an isolated O adatom on Ag(110) was studied in r2SCAN+rVV10, where its distance to the nearest Ag atom (at its lowest site) equals 2.22 Å, its height above the clean surface's outermost atom (at its lowest site) equals 0.59 Å, its Bader charge (at its lowest site) equals -1.01 e and its magnitude of its Hirshfeld spin moment (at its lowest site) equals 0.00 μB.